Computed values

Q: What does MACE-MPA-0 (machine-learned potential) give for Mg2TiPb (P4/mmm)?
A: The average volume per atom is 20.9 A^3/atom.

Q: What does r2SCAN+SOC give for YbIrIn₅ (P4/mmm, No. 123) (remark: 4f levels left out)?
A: The computed bandgap is 0.00 eV.

Q: What does HSE06 give for TiSnS2Se2 (C2/m) (-0.8% biaxial strain in the (100) plane)?
A: The density of states within about 0.2 eV of the Fermi energy is 0.104 states/eV per atom.

Task: estimate the AM05 result for Ti₂Co₃Ni₂Al₃ (P4mm, No. 99) (under 8 GPa).
Answer: density of states within about 0.2 eV of the Fermi energy 0.747 states/eV per atom and maximum spin magnetic moment on a single atom 0.001 μ_B